Calculated properties

reaction ScCp2Cl* + SiH3* → ScCp2* + SiH3Cl* on Sc/Si-terminated ScSi(010) (axes c < a < b) / RPBE//rev-vdW-DF2 (remark: this method puts whole depositions too far uphill) / reaction energy with each species adsorbed separately 1.41 eV
reaction SiClN(CH$_{3}$)$_{2}$* → N(CH$_{3}$)$_{2}$* + SiCl* on Mo/Si-terminated tetragonal MoSi$_{2}$(110) / optB88-vdW//rev-vdW-DF2 (remark: not checked against measurements) / reaction energy with each species adsorbed separately 0.38 eV
Mo(110) at a terrace loading of 0.9 I/nm², etch step *MoI + *I → MoI2(g) (the Mo is an adatom, and takes I from the terrace), cell area 1.12 nm² / rev-vdW-DF2//r²SCAN+rVV10 (remark: not checked against measurements) / ΔE to the adsorbed final state, prior to desorption 0.18 eV
OH-terminated a-SiO$_{2}$, 4.1 OH/nm², etch step (*O)3SiF + HF(g) + NH3(g) → (*O)2SiF2 + *OH + NH3(g) (HF breaking the Si-O back bond, with NH3 as the proton's relay), initial Si site coordination: 1 F at 1.59 Å + 3 O at 1.60/1.63/1.63 Å, A$_{cell}$ = 1.45 nm² / HSE06-D3(BJ)//r²SCAN+rVV10 (remark: not checked against measurements; one patch of a glass that a learned potential made; one site of one small amorphous model; the reference surface relaxed to a lower form; the surface is metastable, as it has a lower form) / energy of the separated products relative to the separated reactants -0.92 eV / reaction energy ΔE = E(separated products) − E(separated reactants), best site found -1.54 eV / reaction energy from the separated reactants to the adsorbed products, before desorption -1.68 eV
SiH$_{2}$(CH$_{3}$)$_{2}$* dissociation to SiH(CH$_{3}$)$_{2}$* + H* at the (110) surface of tungsten / RPBE//rev-vdW-DF2 (remark: not checked against measurements) / reaction energy with each species adsorbed separately -0.25 eV
dissociation of adsorbed HCHO into HCO* and H* on Ru(0001) bearing 1.3 2,3-dimethyl-1,3-butadiene per nm², 1.59 nm² cell, dmbd: 2,3-dimethylbutadiene / RPBE//rev-vdW-DF2 (remark: not checked against measurements; an adsorbed state may be short-lived) / reaction energy with each species adsorbed separately -0.37 eV
reaction Rh(EtCp)(cod)* + O* → Rh(EtCp)* + cyclo[CH(O)CH2CH2CHCHCH2CH2CH]* on Rh(100), cod: 1,5-cyclooctadiene / optB88-vdW//rev-vdW-DF2 (remark: this method puts whole depositions too far uphill; an adsorbed state has a lower form, perhaps behind a barrier) / reaction energy with each species adsorbed separately -1.51 eV
otherwise clean InP(111)A (2×2), reaction H* + H* → H2(g) (recombinative desorption) at two bonded surface atoms (In-H and P-H), surface supercell of 1.80 nm² / ωB97M-V//r²SCAN+rVV10 (remark: not checked against measurements) / reaction energy to the separated products 0.20 eV / energy change of reaction up to the adsorbed products 0.13 eV / energy of desorption of the gaseous product 0.07 eV